Computed values

Within SevenNet-l3i5 (machine-learned potential), chromium vanadium molybdenum nitride (CrV2MoN4) (space group No. 164) (P-3m1 order with 18% unlike pairs) is found to have an E − E(P3m1 order, 9% unlike pairs) of -13.71 meV per atom.

Within PET-OMat-S (machine-learned potential), tungsten molybdenum chromium nitride (W2Mo2CrN5) (space group No. 156) (P3m1 order with 14% unlike pairs) is found to have an E − E(P3m1 order, 9% unlike pairs) of 2.267 meV per atom.